Task: estimate the rev-vdW-DF2//r²SCAN+rVV10 result for the etch step H2O2(g) → H2O (near the surface, with no covalent bond to it) + O (on its neighbour Si and the site's own Si), with the surface's Si-Si (the named bond) parted (the first reaction of H2O2 near the Si-Si back bond of (*Si)2Si(OH)2; once the site has reacted with 1 H2O) on Si(100)-(2×1):H with one H on each dimer atom (simulation cell with a 1.18 nm² cross-section parallel to the surface) (remark: not checked against measurements).
Answer: initial-state adsorption energy E$_{ads}$ (negative values indicate binding) -0.56 eV and ΔE from the separated reactants to the product -5.41 eV

Task: estimate the HSE06-D3(BJ)//r²SCAN+rVV10 with a ωB97M-V cluster correction result for the etch step (*O)2SiF2 + CF2(g) → (*O)SiF2-CF2-*O (CF2 inserting into the Si-O back bond; once the site has reacted with 1 HF) on OH-terminated amorphous SiO$_2$ (4.1 OH nm⁻²) (reactant geometry around one Si of the site: r(Si-F) = 1.57, 1.58 Å, r(Si-O) = 1.59, 1.61 Å, the 1.61 Å bond dissociates, in-plane cell area 1.45 nm²) (remark: not checked against measurements; one patch of a glass that a learned potential made; one site of one small amorphous model; the surface is metastable, as it has a lower form).
Answer: binding energy of the reactant to the surface (negative if bound) -0.35 eV and reaction energy ΔE$_r$ (product relative to isolated reactants) -0.72 eV